Calculated properties

monoclinic ZrO2 in P21/c, vanadium (V, which isn't a vacancy) on Zr's site, charge 0, spin 1/2, about C1 symmetry, nucleus: O with 1 V at 1.87 Å and 2 Zr at 2.09 to 2.18 Å, 1.87 Å from the atom with the most spin by r2SCAN on HSE06 geometries → ¹⁷O quadrupolar coupling constant C$_Q$ -2.18 MHz, Voronoi atomic spin population ρ 0.014 electrons
baddeleyite-type hafnia, complex of Hf-site Ti and Hf-site Lu (Ti$_{\mathrm{Hf}}$–Lu$_{\mathrm{Hf}}$), charge +2, spin 3/2, about C1 symmetry, nucleus: O with 1 Ti at 2.12 Å and 2 Hf at 2.24 to 2.29 Å, with the most spin by r2SCAN on HSE06 geometries → ¹⁷O quadrupolar coupling constant C$_Q$ -12.3 MHz, Voronoi atomic spin population ρ 0.758 electrons
β-gallium(III) oxide in C2/m, complex of Ga-site Zn and Ga-site Ge (Zn$_{\mathrm{Ga}}$–Ge$_{\mathrm{Ga}}$), charge +1, spin 1/2, on the Ga site with 4 O at a mean 1.84 Å and the Ga site with 4 O at a mean 1.84 Å, about C1 symmetry, nucleus: O with 2 Ga at 1.91 to 2.03 Å and 1 Zn at 2.01 Å, with the most spin by r2SCAN on HSE06 geometries → ¹⁷O quadrupolar coupling constant C$_Q$ -7.41 MHz, Voronoi atomic spin population ρ 0.617 electrons
sapphire (aluminum oxide), complex of Al-site Si and Al-site Ca (Si$_{\mathrm{Al}}$–Ca$_{\mathrm{Al}}$), charge +1, spin 1/2, about C1 symmetry, nucleus: O with 3 Al at 1.86 to 1.94 Å, 1 O at 2.12 Å and 1 Ca at 2.13 Å, 2.12 Å from the atom with the most spin by r2SCAN on HSE06 geometries → ¹⁷O quadrupolar coupling constant C$_Q$ -5.78 MHz, Voronoi atomic spin population ρ 0.401 electrons
ordered Hf$_{0.5}$Zr$_{0.5}$O$_2$ in Pc, complex of O-site N and Hf-site Al (N$_{\mathrm{O}}$–Al$_{\mathrm{Hf}}$), polar orthorhombic phase, Hf and Zr in alternate (001) planes, charge -1, spin 1/2, on the O site with 2 Hf and 1 Zr at a mean 2.11 Å, about C1 symmetry, nucleus: O with 1 Al at 1.99 Å, 1 Hf at 2.01 Å and 1 Zr at 2.14 Å, 2.64 Å from the atom with the most spin by HSE (remark: this charge is never the stable one; the sign means little, as η is near 1) → ¹⁷O quadrupolar coupling constant C$_Q$ -1.59 MHz, EFG asymmetry parameter η 0.98
hafnon (hafnium silicate), complex of Hf-site Y and Si-site B (Y$_{\mathrm{Hf}}$–B$_{\mathrm{Si}}$), charge -1, spin 1/2, about Cs symmetry, nucleus: O with 1 Si at 1.63 Å and 2 Hf at 2.12 to 2.24 Å, 4.56 Å from the atom with the most spin, mean of 2 alike by HSE (remark: the sign means little, as η is near 1) → ¹⁷O quadrupolar coupling constant C$_Q$ -2.78 MHz, EFG asymmetry parameter η 0.93